Computed values

At the r2SCAN+rVV10 shifted to the HSE06 gap level, the lead sulfide PbS₃ in P2₁/m shows an index of refraction for b-polarized light (589 nm) of 3.37, a refractive index (589 nm, 5° from c) of 3.42 and a refractive index (589 nm, nearly ⊥ bc plane) of 3.59.

At the r2SCAN shifted to the HSE06 gap level, CeCuOTe in P21/m shows a long-wavelength refractive index of 2.65, an ε_inf of 7.01, a n(589 nm) of 2.87, a Δn (long-wavelength limit) of 0.083, a birefringence Δn at 589 nm of 0.129 and a direct absorption onset at α = 1 μm⁻¹ of 2.31 eV.

At the r2SCAN meta-GGA level, intermetallic SrRhPdSn₂ in I4̄m2 shows a spectral width of the indefinite-permittivity range of 0.00 eV and a mean interband ε″ (800–2500 nm) of 23.

According to r2SCAN meta-GGA, La₁₂Si₅Bi in Immm has a mean net atomic charge of La from Bader analysis of 0.85 e, a mean net atomic charge of Si from Bader analysis of -1.67 e and a mean net atomic charge of Bi from Bader analysis of -1.80 e.

According to r2SCAN+U, Na₂Mn(SO₄)₂ in C2/c has a calculated Eg (direct) of 5.04 eV.

At the r2SCAN meta-GGA level, intermetallic Ca₂Pd₅In in I4/mmm shows a L* of 79, a redness (a*) of 1, a colour coordinate b* of 3 and a chroma (C*ab) of 4.

At the r2SCAN+rVV10 level, C₁₀H₈CaO₁₁Zn in P2/c shows a pressure derivative of the band gap of -21.9 meV/GPa, a calculated V(dE_g/dV) of 0.86 eV, a calculated hydrostatic deformation potential of the lowest direct gap (dE/d ln V) of 0.79 eV and a hydrostatic bulk modulus of 39.0 GPa.

At the r2SCAN meta-GGA level, KMgCl₃·6H₂O in C2/c shows an effective hole mass along a direction tilted 17° from the normal to the b–c plane of 20 mₑ and a valence-band hole effective mass at an angle of 17° to c of 44 mₑ.